Calculated properties

Compound  Space group  Functional  Calculated band gap [eV]  experimental value
CuCoF3 (copper cobalt fluoride)  R-3c, #167  r2SCAN+U  0.72  -
CsScO2  I-42d  HSE06 hybrid DFT  5.24  -
Al3O4  P-3  r2SCAN meta-GGA  0.00  -
NiZr2O5 (nickel zirconium oxide)  P2/m, #10  r2SCAN+U  2.59  -
FrCsPtSb2 (francium cesium platinum antimonide)  Cmcm, #63  G0W0 with spin-orbit coupling  1.40  -
silver gallium oxide (AgGaO2)  I-42d, #122  r2SCANh  1.33  AgGaO2 (β, cristobalite type): band gap 2.18 eV
Cd2TeSe  Pna21  HSE06 hybrid DFT  1.56  -
NbSiO4  P1  r2SCAN meta-GGA  0.00  -